r2SCAN predicts that Sr₂AuIn₆ (space group P3̄m1, No. 164) has a DOS at EF with SOC of 0.46 per eV per atom.

r2SCAN gives Ta₄AuC₃ (space group P6₃/mmc, No. 194) a DOS at EF with SOC of 0.43 per eV per atom.

r2SCAN gives La₃Pt₂Zn₄ (space group C2/m, No. 12) a DOS at EF with SOC of 0.64 per eV per atom and a cohesive energy including spin-orbit coupling of 3.84 eV per atom.

r2SCAN gives GdCuSn (space group P6₃mc, No. 186) a DOS at EF with SOC of 0.11 per eV per atom.

r2SCAN gives Au2AgSb (space group Pmmm) a DOS at EF with SOC of 0.37 per eV per atom.

r2SCAN gives Hf₆ZnAs₂ (space group P6̄2m, No. 189) a DOS at EF with SOC of 0.36 per eV per atom.

r2SCAN gives Pd₂Au₂Zn₃ (space group C2/m, No. 12) a DOS at EF with SOC of 0.24 per eV per atom.

r2SCAN predicts that NiPt (space group Pmma) has a DOS at EF with SOC of 0.88 per eV per atom and a cohesive energy including spin-orbit coupling of 4.94 eV per atom.

r2SCAN+rVV10 gives In3GaBi (space group P21/m) a DOS at EF with SOC of 0.36 per eV per atom.

r2SCAN predicts that Y₄C₂Te (space group Cmcm, No. 63) has a DOS at EF with SOC of 0.35 per eV per atom.

r2SCAN gives Rb₂PaWO₆ (space group Fm3̄m, No. 225) a DOS at EF with SOC of 0.44 per eV per atom.

r2SCAN gives Ta₂NiRh₅ (space group Pbam, No. 55) a DOS at EF with SOC of 0.65 per eV per atom and a cohesive energy including spin-orbit coupling of 6.33 eV per atom.

r2SCAN+rVV10 gives BaPtBi (space group P-6m2) a DOS at EF with SOC of 0.56 per eV per atom.

r2SCAN gives Ag₂Sn (space group C2/m, No. 12) a DOS at EF with SOC of 0.30 per eV per atom.

r2SCAN+rVV10 gives PdTe2Se2 (space group C2/m) a DOS at EF with SOC of 0.38 per eV per atom.

r2SCAN+rVV10 predicts that Na₄UTe₅ (space group I4/m, No. 87) has a DOS at EF with SOC of 0.51 per eV per atom.

r2SCAN+rVV10 predicts that Tl₃Mn₂ScTe₆ (space group C2/m, No. 12) has a DOS at EF with SOC of 0.39 per eV per atom.

r2SCAN gives TiTaNi (space group Fmmm, No. 69) a DOS at EF with SOC of 0.99 per eV per atom and a cohesive energy including spin-orbit coupling of 5.84 eV per atom.

r2SCAN gives ordered NiTe₀.₅Se₀.₅ (space group Cm, No. 8) a DOS at EF with SOC of 0.62 per eV per atom.

r2SCAN+rVV10 gives Ba₂N₂I (space group C2/c, No. 15) a DOS at EF with SOC of 0.34 per eV per atom.

r2SCAN gives Zr₉Re₄P (space group P6₃/mmc, No. 194) a DOS at EF with SOC of 0.94 per eV per atom.

r2SCAN predicts that NiMnNp2S5 (space group Cmc21) has a DOS at EF with SOC of 0.58 per eV per atom.

r2SCAN predicts that Hf₅ZrC₆ (space group C2/m, No. 12) has a DOS at EF with SOC of 0.13 per eV per atom and a cohesive energy including spin-orbit coupling of 7.85 eV per atom.

r2SCAN predicts that Ta₆VW (space group Cmmm, No. 65) has a DOS at EF with SOC of 1.02 per eV per atom and a cohesive energy including spin-orbit coupling of 7.17 eV per atom.